Simulation summary

formula  symmetry  system  method  remark  result
MoSi2  I4/mmm  free-standing 1.19 nm thick (101) film, 12 atomic layers, both faces Si-terminated and cut 0.99 Å above the next Mo layer, with 7.4 Cl atoms/nm² adsorbed in an ordered layer on the top face, 300 K, current along [1-1-1]  RPBE on rescaled r2SCAN geometries  not checked against measurements; the adsorbed atoms are so close that they probably repel and overlap  ballistic conductance per width 3.45 G₀/nm; ballistic conductance per cross-sectional area 0.223 ×10¹⁵ S/m²; ratio to the bulk's ballistic conductance per area 1.54; ratio to the bulk's conductivity (at the same constant relaxation time) 0.848; ratio to the clean film's ballistic conductance (along the same crystal direction) 0.547
one Cl atom on free-standing graphene with a divacancy  -  -  rev-vdW-DF2 on r2SCAN+rVV10 geometries  barely checked against measurements  binding energy (at its deepest site, against the free atom, positive if bound) 1.54 eV; energy relative to ½ Cl2 (at its deepest site) -0.12 eV; energy relative to an adatom on the pristine sheet (at its deepest site) -0.47 eV
HfCp(NMe2)3 adsorbed on Si(100)-(2×1), with one NH2 and one H on each dimer, and every NH2 on the same side of the row  -  coverage 0.85 per nm², intact  HSE06-D3//r2SCAN+rVV10  not checked against measurements  adsorption energy (negative if bound) -0.82 eV
Al  Fm-3m  randomly distributed substitutional Sb on Al sites, defect-to-lattice-site ratio 12.0:100, frozen ions, orientationally averaged  LDA + Kubo-Greenwood on PBEsol geometries  a cell changed shape, which a film might not allow  residual resistivity 10.2 μΩ cm; residual resistivity per defect concentration 0.85 μΩ cm per % of sites
clean α-Al2O3(0001) surface  -  ordered monolayer of the carboxylic acid C12H25NO2 (R-COOH → RCOO* + H*, R = 11-aminoundecyl, H* on a surface anion)  rev-vdW-DF2  this kind of calculation missed its lab check  packing density with the lowest energy per molecule (out of 2.56, 3.41 and 5.11) 3.41 molecules/nm²
polar Pca2₁ ZrO2 with cation-site fractions of 6.25% La and 6.25% Ta  -  Zr28La2Ta2O64 SQS supercell, one configuration, matched to the polar phase's (001) plane at +2% biaxial strain, own lowest-energy orientation  r2SCAN+rVV10  -  volume per cation site 35.32 Å³; mean in-plane stress (positive if tensile) 5.6 GPa
In2O3 in the amorphous phase  -  In atom (bonded to 6 O; 3.76 Å from the defect) at interstitial H (charge -1; as H on metal; nearest metals In at 1.9 Å, In at 2.0 Å, In at 2.9 Å, In at 3.3 Å and In at 3.4 Å)  HSE06 on r2SCAN geometries  such values missed their lab check, which had only other elements; a learned potential made the glass; the structure isn't a minimum in HSE06; usually not the lowest form at this charge  quadrupole coupling C_Q of ¹¹⁵In -272 MHz
B4 ZnO  -  Ir_Zn, charge 0, spin 3/2, about C3v symmetry, nucleus: O with 3 Zn at 1.96 to 1.97 Å and 1 Ir at 2.15 Å, 2.15 Å from the atom with the most spin, mean of 3 alike  HSE06  -  isotropic ¹⁷O hyperfine coupling a -21.9 MHz; axial ¹⁷O hyperfine coupling b (A∥ = a + 2b) -3.66 MHz; quadrupole coupling eQVzz/h of ¹⁷O -1.39 MHz; field-gradient asymmetry η 0.00; net spin on the atom (in its Voronoi cell) 0.148 electrons; net s spin on the atom (in its PAW sphere) 0.008 electrons
cubic Sc2O3  -  Au_Sc, substitutional on Wyckoff letter d (multiplicity 24), surrounded by 6 oxygen atoms averaging 2.12 Å away  HSE06  -  distance from the Au atom to its nearest neighbour, O (charge -1) 2.09 Å; displacement of the Au atom from the lattice site (charge -1) 0.18 Å; distance from the Au atom to its nearest neighbour, O (charge -2) 2.02 Å; displacement of the Au atom from the lattice site (charge -2) 1.06 Å
fluorinated m-HfO2(-111) at a coverage of 18.3 F atoms nm⁻²  -  surface Hf atom (bonded to 3 O and 4 F, and to F of the adsorbate; 2.2 Å below the adsorbate-free surface's top heavy atom) beside intact adsorbed hexafluorobutadiene, θ = 0.76 nm⁻²  HSE06 ΔSCF on r2SCAN+rVV10 geometries  its lab check passed, but had no case like this; the surface is metastable, as it has a lower form; less sure, as electrons probably drifted into a level that the hole pulls down; less sure for a transition metal in a compound  core-level Hf 4f7/2 binding-energy shift (relative to the substrate's own line) 1.10 eV
H-terminated Ge(100)-(2×1) (one H per dimer atom)  -  C atom (in C4H12NSi; bonded to 2 H, N and C; one of 2 alike) of the adsorbed product of the step Ge-H* + SiH2(NEt2)2 → Ge-SiH2(NEt2)* + HNEt2, θ = 0.78 nm⁻²  PBEsol ΔSCF on r2SCAN+rVV10 geometries  its lab check passed, but had no case like this; the product may have lower forms  core-level C 1s binding energy (from the vacuum level of the adsorbate-free surface, calibrated to one measured line) 290.52 eV
B-Nb2O5  C2/c  Fe_i  r2SCAN with HSE06 band edges  a lower state may be missing; less sure for a partly filled d or f shell; an unsure finite-size correction; a charge may not be stable; the host's gap is unsure  transition level above valence band (+5/+4) 1.29 eV; transition level below conduction band (+5/+4) 2.77 eV